Calculated properties

1. Sc3Ni3LiZn2Al3 (space group Imm2): HSE06 computed band gap 0.00 eV
2. hexagonal Co4PdNi (11-20) surface (space group P-6m2, no. 187), 6.3-Å-thick slab: HSE06 computed band gap 0.00 eV